When adsorbed CH<sub>3</sub> on the (110) surface of tungsten (1.14 nm² cell) is calculated with rev-vdW-DF2, the WF at 0.9 per nm² is 4.70 eV, the average net Bader charge on each adsorbate at 0.9 nm^-2 is -0.52 e, the WF at 3.5 per nm² is 3.90 eV, the average net Bader charge on each adsorbate at 3.5 nm^-2 is -0.55 e, the WF at 5.3 per nm² is 3.49 eV and the average net Bader charge on each adsorbate at 5.3 nm^-2 is -0.56 e. We ran PBEsol ΔSCF on r²SCAN geometries on the complex formed by the carbon vacancy and a fluorine substitutional on carbon in 4H-silicon carbide (No. 186) (4H polytype, charge +3, on the C site with 4 Si at 1.89 Å and the C site with 4 Si at 1.88 to 1.90 Å, atom: F with 3 Si at 1.83 to 2.28 Å, part of the defect) (remark: such values missed their lab check, which had only other elements) and found that its F 1s BE shift referenced to the fluorine-on-carbon defect with charge +1 is 0.72 eV. We ran HSE06 on a selenium substitutional on oxygen in cubic indium oxide (remark: a further charge may be stable; the carriers may be the host's own; a charge may not be stable) and found that its maximum stable charge state is 6 e. We ran transition-state theory on CCSD(T)//PBE0-D3(BJ) on the gas-phase reaction TaF4(OEt) → TaF4(OH) + C2H4 (remark: not checked against measurements) and found that its base-10 logarithm of the high-pressure limiting rate constant (in s⁻¹) at 200 °C is -11.2, its base-10 logarithm of the high-pressure limiting rate constant (in s⁻¹) at 300 °C is -6.9 and its base-10 logarithm of the high-pressure limiting rate constant (in s⁻¹) at 400 °C is -3.8. When the reaction Co(tmeda)* → Co(CH3N(CH2)CH2CH2N(CH3)CH3)* + H* on Al/Co-terminated CoAl(110) (tmeda: tetramethylethylenediamine) is calculated with harmonic transition-state theory on RPBE//rev-vdW-DF2 (remark: may include the slab's own magnetism; the program warned about an electronic state), the log10(k<sub>f</sub>/s⁻¹) at 200 °C is 1.7, the log10(k<sub>f</sub>/s⁻¹) at 300 °C is 3.6 and the log10(k<sub>f</sub>/s⁻¹) at 400 °C is 5.0. When an unsupported (100) thin film of brookite-phase TiO<sub>2</sub> with 6 cation layers (indexed on a 9.2 × 5.4 × 5.1 Å cell, with 1 NH3 taken up on each face per 28 Å² cell) is calculated with r²SCAN+rVV10 (remark: not checked against measurements), the surface relaxation of the metal-layer spacing d_1,2 compared with the bulk crystal (first layer outermost, mean of both surfaces) is -2.5 %, the surface relaxation of the metal-layer spacing d_2,3 compared with the bulk crystal (first layer outermost, mean of both surfaces) is -0.1 % and the surface relaxation of the metal-layer spacing d_3,4 compared with the bulk crystal (first layer outermost, mean of both surfaces) is -0.8 %. When single Re atom on S-deficient freestanding monolayer 1H-MoS<sub>2</sub>, two neighbouring S atoms removed from the top surface is calculated with r²SCAN+rVV10 (remark: this method missed its lab check), the formation energy of the pass-through transition state, referenced to bulk Re is 6.20 eV and the transition-state energy of through-layer migration, adatom on the pristine layer as reference is -0.07 eV. We ran r²SCAN + harmonic transition-state theory on diffusion of interstitial chlorine in copper dialuminide (No. 140) (in the fastest direction, along [001]) (remark: not checked against measurements; most of the impurity would be trapped at vacancies, so a measured diffusivity would be lower) and found that its log10 of the diffusion coefficient in m²/s at 100 °C is -21.8, its log10 of the diffusion coefficient in m²/s at 400 °C is -14.9, its log10 of the diffusion coefficient in m²/s at 800 °C is -11.7, its diffusion E<sub>a</sub> (local Arrhenius slope, 400 °C) is 1.15 eV and its log10 of the diffusion pre-exponential factor D<sub>0</sub> (m²/s) at 400 °C is -6.3. When a free pair of neutral silver and iridium atoms (lowest electronic state found, relative to the separate atoms) is calculated with scalar-relativistic Hartree-Fock (remark: not checked against measurements; lacks spin-orbit coupling, which matters here), the interaction potential at an internuclear distance of 1.1 Å is 171.3 eV, the interaction potential at an internuclear distance of 1.2 Å is 111.4 eV, the interaction potential at an internuclear distance of 1.3 Å is 73.26 eV, the interaction potential at an internuclear distance of 1.4 Å is 48.90 eV, the interaction potential at an internuclear distance of 1.5 Å is 32.73 eV and the interaction potential at an internuclear distance of 1.6 Å is 21.93 eV. We ran DD-PBE0 on HSE06 geometries on interstitial Mo in monoclinic HfO2 (P21/c) (charge -3, spin 1/2, about C1 symmetry, nucleus: Mo with 4 O at 2.10 to 2.23 Å and 6 Hf at 2.55 to 2.75 Å, part of the defect and with the most spin) (remark: transition-metal guests' couplings missed their lab check; this charge is never the stable one; the orbital term is left out, and may be large) and found that its isotropic ⁹⁵Mo hyperfine coupling a is -167 MHz and its axial ⁹⁵Mo hyperfine coupling b (A∥ = a + 2b) is -18.8 MHz. When the etch step (*O)SiF3 + COF2(g) → *OCOF + SiF4(g) (COF2 breaking the last Si-O back bond; once the site has reacted with 2 HF) on OH-terminated SiO<sub>2</sub>(101) (α-cristobalite, single silanols, 4.9 OH nm⁻²) (1.63 nm² cell) is calculated with transition-state theory on rev-vdW-DF2//r²SCAN+rVV10 (remark: r2SCAN+rVV10 missed its lab check on barriers), the log₁₀ of the barrier-crossing rate (s⁻¹ per free site) from the gas phase at 25 °C and 1 Torr is -35.4, the log₁₀ of the barrier-crossing rate (s⁻¹ per free site) from the gas phase at 250 °C and 1 Torr is -20.9, the log₁₀ of the barrier-crossing rate (s⁻¹ per free site) from the gas phase at 600 °C and 1 Torr is -12.9, the log10 k (k in s⁻¹, reaction from the adsorbed state, 25 °C) is -29.2, the log10 k (k in s⁻¹, reaction from the adsorbed state, 250 °C) is -12.8 and the log10 k (k in s⁻¹, reaction from the adsorbed state, 600 °C) is -4.1. When S at the asymmetric 52.2° grain boundary (3 -4 0)/(2 -11 10) (Σ75) in CsCl-type RuAl (lowest arrangement found, 3.0 solute atoms per nm²) is calculated with PBEsol + Landauer transport (remark: the same calculation in r2SCAN missed its lab check on pure metals' clean boundaries; the solute changed the boundary's structure), the Δγ<sub>GB</sub> (specific resistance change from the clean GB) is 0.301 fΩ m², the RA product is 1.58 fΩ m², the mean probability of electron backscattering into the (3 -4 0) grain for incidence from that grain is 68.2 %, the mean probability of electron backscattering into the (2 -11 10) grain for incidence from that grain is 68.4 % and the Landauer conductance per unit area is 0.4323 ×10¹⁵ S/m². We ran B2GP-PLYP-D3(BJ)//ωB97X-D3(BJ) on the electron-impact fragmentation of C<sub>2</sub>H<sub>5</sub>F gas into the cation C<sub>2</sub>H<sub>5</sub>⁺ and the atomic anion F⁻ (parent molecule: fluoroethane) (remark: not checked against measurements) and found that its thermodynamic energy threshold E<sub>thr</sub> at 0 K is 9.46 eV. We ran rev-vdW-DF2 on the formation of MoO(NH<sub>2</sub>)* and H* from MoO(NH<sub>3</sub>)* on the Mo/N-terminated β-Mo<sub>2</sub>N(001) slab and found that its nitrogen-hydrogen distance in the activated complex (bond being broken) is 1.30 Å, its modulus of the imaginary harmonic frequency of the transition structure on a rigid slab is 1053 cm⁻¹, its Bader charge on the adsorbate in the transition state (net) is -0.53 e and its ZPE(TS) − ZPE(reactant state) is -0.17 eV. We ran RPBE on the Σ3 (112)[1-10] symmetric tilt grain boundary in bcc Mo (remark: not checked against measurements) and found that its work of separation of the interface is 4.92 J/m2. When Ge on Cd's site in wurtzite CdS (P63mc) is calculated with r²SCAN+rVV10, the Bader charge of the Ge atom in charge state +2 is 1.46 e, the Bader charge of the Ge atom in charge state +1 is 1.10 e and the Bader charge of the Ge atom in charge state 0 is 0.91 e. We ran PBEsol on rescaled r²SCAN geometries on a free-standing 0.91 nm diameter [100] nanowire of NiAl (Pm-3m) (16 atoms per repeat, as Al8Ni8) (remark: not checked against measurements) and found that its energy per atom relative to the bulk crystal at 0 K is 0.725 eV atom⁻¹ and its (E − E<sub>bulk</sub>)/A at 0 K (A the nominal surface area) is 2.26 J/m2. When the reaction RuCp2 → C10H9Ru* + H* (by C-H scission; RuCp2 = bis(cyclopentadienyl)ruthenium) at a full inhibitor layer of butanethiol (bound by BuSH → C4H9S* + ½ H2; 6.1 per nm²), less one molecule per cell, on clean Cu(111) (1.48 nm² cell, gas at 10 Pa) is calculated with transition-state theory on r²SCAN+rVV10 (remark: not checked against measurements; assumes that the H is carried off; with estimated vibrations), the log₁₀ of the net reaction rate per surface site (s⁻¹) at 150 °C, side reactions ignored is -19.7, the log₁₀ of the net reaction rate per surface site (s⁻¹) at 250 °C, side reactions ignored is -15.9 and the log₁₀ of the net reaction rate per surface site (s⁻¹) at 350 °C, side reactions ignored is -13.3. When a Ga atom (bonded to 4 O at 1.80 to 1.91 Å) in Ga-Zn-O in the amorphous phase (Ga:Zn at. ratio 2:1) (defect-free, quenched sample 2) is calculated with r²SCAN (remark: such values missed their lab check; a learned potential made the glass), the ⁷¹Ga NMR quadrupolar coupling parameter C_Q is -15.3 MHz and the asymmetry parameter of the nuclear quadrupole interaction is 0.45. We ran r²SCAN+rVV10 on wurtzite Al<sub>0.67</sub>Sc<sub>0.33</sub>N co-doped with Ca (2.08% of cation sites) and Ti (2.08% of cation sites) (stress-free, one quasi-random Al30Sc16TiCaN48 cell) and found that its ECN(Al) is 4.0, its mean interatomic distance from Al to its bonded neighbors is 1.909 Å, its ECN(Sc) is 4.0, its mean interatomic distance from Sc to its bonded neighbors is 2.076 Å, its ECN(Ca) is 3.9 and its mean interatomic distance from Ca to its bonded neighbors is 2.249 Å. When the reaction Ru(MeCp)* → Ru(cyclo[C(CH2)CHCHCHCH])* + H* on Ru(0001) is calculated with RPBE//rev-vdW-DF2, the reaction barrier measured from the adsorbed reactant is 1.12 eV. We ran HSE06 ΔSCF on r²SCAN geometries on an O atom (neighbours Ga at 1.85 Å (which has 4 O), Ga at 1.96 Å (4 O), Zn at 2.00 Å (4 O); 2.29 Å from the defect) at an O vacancy (charge +2; the missing O was bonded to 1 In, 1 Ga and 1 Zn; nearest metals In at 1.9 Å, Zn at 2.0 Å, Ga at 2.5 Å, Ga at 3.1 Å and Ga at 3.3 Å) in amorphous InGaZnO4 (cooled at 270 K/ps) (remark: not checked against measurements; a learned potential made the glass; without the cell's charged background, about 0.2 eV higher per unit of positive charge) and found that its XPS chemical shift ΔE<sub>b</sub> of the O 1s level relative to its mean in the defect-free film is 0.87 eV. We ran HSE06 ΔSCF on r²SCAN geometries on the complex formed by the lanthanum vacancy and a fluorine substitutional on oxygen in hexagonal lanthanum oxide (charge -2, on the O site with 4 La at 2.37 to 2.45 Å, atom: F with 3 La at 2.47 to 2.50 Å and 3 O at 2.81 to 3.07 Å, part of the defect) (remark: such values missed their lab check, which had only other elements) and found that its F 1s BE shift referenced to the fluorine-on-oxygen defect with charge +1 is -0.85 eV. We ran B2GP-PLYP-D3(BJ)//ωB97X-D3(BJ) on the gas-phase dissociative electron attachment e⁻ + ZnCl(hfac) → ZnCl⁻ + hfac (hfac: hexafluoroacetylacetonato) (remark: not checked against measurements) and found that its thermodynamic energy threshold E<sub>thr</sub> at 0 K is 2.34 eV. When gaseous GeH2(NMe3) is calculated with PBE0-D3(BJ), the dipole moment of the molecule, μ is 4.64 D, the energy of the highest occupied molecular orbital is -5.50 eV, the calculated HOMO-LUMO energy gap is 5.05 eV, the E<sub>ZPE</sub> is 360.3 kJ mol⁻¹, the molar entropy under standard conditions of pressure, 298 K is 357 J/(mol K) and the calculated harmonic wavenumber of the strongest IR absorption band is 1856 cm⁻¹. When an O atom (bonded to 3 In and 1 Ga; to 3 In without the defect; 3.67 Å from the defect) at interstitial H (charge -1; as a hydroxyl; nearest metals Ga at 2.4 Å, In at 2.4 Å, Zn at 2.5 Å, Zn at 2.7 Å and In at 3.1 Å) in amorphous 2:2:1 indium-gallium-zinc oxide is calculated with LAK on r²SCAN geometries (remark: such values missed their lab check; a learned potential made the glass; metals trap two of the electrons, and in HSE06 such forms are almost never as stable as charge +1; includes a lasting rearrangement of the glass), the ¹⁷O quadrupolar coupling constant C_Q is -2.56 MHz. We ran HSE06 on a vacancy of Se in free-standing monolayer PdSe2 (pentagonal) and found that its favored charge state with the Fermi energy at the gap centre is 0.00 e, its highest stable charge state is 0.00 e and its most negative stable charge state is -1 e. When the step BH<sub>3</sub>* + Cl* → BH<sub>2</sub>* + HCl* on Rh(111) with a preadsorbed Cl coverage of 6.0 nm⁻² (1.01 nm² cell) is calculated with harmonic transition-state theory on rev-vdW-DF2 (remark: this method missed its lab check on clean surfaces' barriers; the barrier may be too high, as the path starts above the reactants' lowest state; the layer rearranges into a higher form than its reference, and a lower one may exist; only an estimate, as no saddle converged), the log10(k<sub>f</sub>/s⁻¹) at 200 °C, per site at unit coverages is 1.7, the log10(k<sub>f</sub>/s⁻¹) at 300 °C, per site at unit coverages is 3.7, the log10(k<sub>f</sub>/s⁻¹) at 400 °C, per site at unit coverages is 5.1 and the log10 of the reverse rate constant in s⁻¹ at 300 °C, per site at unit coverages is 5.8. We ran transition-state theory on RPBE//r²SCAN+rVV10 on the reaction H* + H* → H2(g) (recombinative desorption) at the two atoms of one dimer (Si-H and Si-H) on otherwise clean Si(001)-2×1, with one Ge atom just under the site (2.36 nm² cell) (remark: r2SCAN+rVV10 missed its lab check on barriers) and found that its log₁₀ of the first-order rate constant for barrier crossing at 400 °C, in s⁻¹ is -3.4, its log₁₀ of the first-order rate constant for barrier crossing at 600 °C, in s⁻¹ is 0.5, its log₁₀ of the first-order rate constant for barrier crossing at 800 °C, in s⁻¹ is 2.9 and its log₁₀ of the first-order rate constant for barrier crossing at 1000 °C, in s⁻¹ is 4.6. When a Ga atom (neighbours O at 1.79, 1.83, 1.84 and 1.91 Å; nearest metal Ga at 3.03 Å) in amorphous 1:3:6 indium-gallium-zinc oxide (defect-free, quenched sample 3) is calculated with r²SCAN ΔSCF (remark: not checked against measurements; a learned potential made the glass), the XPS chemical shift ΔE<sub>b</sub> of the Ga 2p level relative to its mean in the defect-free film is -0.13 eV. When Sb6 cluster adsorbed on clean TiN(100) (unreacted with the surface) is calculated with RPBE (remark: the same calculation in r2SCAN+rVV10 missed its lab check), the energy of the heaped or upright form less the flat-lying form is -0.11 eV. When wurtzite AlN co-doped with Zn (16.7% of cation sites) and Zr (16.7% of cation sites) ((0001) film at -3% biaxial strain, one quasi-random Al32Zn8Zr8N48 cell) is calculated with LDA (remark: the same calculation in r2SCAN+rVV10 missed its lab check), the high-frequency relative permittivity ε<sub>∞</sub> perpendicular to c is 5.72 and the optical dielectric constant along the c-axis is 5.96.